Q: What does PBEsol on HSE06 geometries give for the (F_{O} + V_{O}) complex in alpha-Al2O3 (charge 0, spin 1/2, about C1 symmetry, nucleus: Al with 3 O at 1.87 to 2.05 Å, with the most spin) (remark: the isotropic part lacks core polarization)?
A: The isotropic ²⁷Al hyperfine coupling a is 111 MHz and the axial ²⁷Al hyperfine coupling b (A∥ = a + 2b) is 31.8 MHz.

Q: What does r2SCAN on HSE06 geometries give for the O_{i} defect in wurtzite AlN (P63mc, hexagonal) (charge -1, spin 1/2, about Cs symmetry, nucleus: Al with 5 N at 1.92 to 2.05 Å, 2.05 Å from the atom with the most spin) (remark: this charge is never the stable one; the isotropic part lacks core polarization)?
A: The isotropic ²⁷Al hyperfine coupling a is -14.0 MHz and the axial ²⁷Al hyperfine coupling b (A∥ = a + 2b) is 4.84 MHz.